{"compound": "potassium sodium lanthanum fluoride K2NaLaF6", "space_group": "I4/m", "system": "+1.5% biaxial strain in (001), no Poisson relaxation", "method": "SevenNet-l3i5 (machine-learned potential)", "E(ε) − E(0) [meV per atom]": 1.443, "average of the two in-plane principal stresses (tension taken as positive) [GPa]": 0.782}